r2SCAN meta-GGA gives a Zn atom (bonded to 4 O; 3.64 Å from the defect) at interstitial H (charge -1; as a hydroxyl; nearest metals Zn at 2.4 Å, Ga at 2.4 Å, In at 2.6 Å, In at 2.8 Å and Zn at 3.0 Å) in amorphous In-Ga-Zn oxide (In:Ga:Zn = 2:1:3) (remark: not checked against measurements; a learned potential made the glass; metals trap two of the electrons, and in HSE06 such forms are almost never as stable as charge +1; without the cell's charged background, about 0.2 eV higher per unit of positive charge; with the core hole its sign may differ) an initial-state Zn 1s binding-energy shift (relative to its element's mean in the defect-free film) of -0.69 eV and an initial-state Zn 1s binding-energy shift (relative to the same atom without the defect) of -0.38 eV.
r2SCAN meta-GGA predicts that a Zn atom (bonded to 4 O; 2.47 Å from the defect) at interstitial H (charge +1; as a hydroxyl; nearest metals Zn at 2.4 Å, Zn at 2.4 Å, Zn at 2.5 Å, Zn at 2.5 Å and In at 3.0 Å) in a-In-Zn-O (cation ratio In:Zn = 1:3) (remark: not checked against measurements; a learned potential made the glass; includes a lasting rearrangement of the glass; without the cell's charged background, about 0.2 eV higher per unit of positive charge; with the core hole its sign may differ) has an initial-state Zn 1s binding-energy shift (relative to its element's mean in the defect-free film) of 0.03 eV and an initial-state Zn 1s binding-energy shift (relative to the same atom without the defect) of 0.03 eV.